Simulation summary

Al2O3 on GaN(0001), mean line of the regular N atoms inside the GaN in a stack by PBEsol on HSE06 geometries (remark: one small model of the interface; the glass has partly ordered) => site-to-site standard deviation of the initial-state N 1s binding energy shift 0.04 eV
a-Ta$_2$O$_5$ between two TiN(001) contacts (5.2 extra O/nm²), mean line of the regular N atoms inside the electrode in a stack by PBEsol on r2SCAN geometries (remark: one small model of the interface) => site-to-site standard deviation of the initial-state N 1s binding energy shift 0.02 eV
m-HfO$_2$(010) with TiN(001) top and bottom electrodes, mean line of the regular N atoms inside the electrode in a stack by PBEsol on r2SCAN geometries (remark: one small model of the interface; the stack has a lower, rebuilt form) => site-to-site standard deviation of the initial-state N 1s binding energy shift 0.03 eV
h-BN on monolayer WSe2, mean line of the regular N atoms inside the h-BN in a stack by PBEsol on HSE06+D3(BJ) geometries (remark: one small model of the interface) => site-to-site standard deviation of the initial-state N 1s binding energy shift 0.00 eV
SiO$_2$/Al$_{0.25}$Ga$_{0.75}$N stack with interfaces on the polar Al$_{0.25}$Ga$_{0.75}$N faces, mean line of the regular N atoms inside the Al0.25Ga0.75N in a stack by PBEsol on HSE06 geometries (remark: one small model of the interface) => site-to-site standard deviation of the initial-state N 1s binding energy shift 0.16 eV
amorphous ZrO2 between TiN(001) electrodes with 5.2 more O per nm², mean line of the regular N atoms inside the electrode in a stack by PBEsol on r2SCAN geometries (remark: one small model of the interface) => site-to-site standard deviation of the initial-state N 1s binding energy shift 0.04 eV